DFT results

Neutral V_{C} (next to 3 Hf and 3 Ta) in HfTa₃C₂As₂ (P3m1, trigonal) (32-atom supercell, referenced to the pure elements) was studied in PBEsol, where its defect formation energy equals 2.76 eV.
Within AM05, Ba2TiSnO6 (Fm-3m) is found to have a volume of 13.3 Å³ per atom.
A sheet of MnNiS4 (C2/m) (1 layer) was studied in PBEsol+SOC, where its work function equals 5.79 eV.
Zn_{Cu} in Y₂AuCuSi₂ (P6̄m2, hexagonal) (substituted fraction x = 1/4) was studied in r2SCAN+rVV10, where its density of states within about 0.4 eV of the Fermi level equals 0.447 states/eV per atom.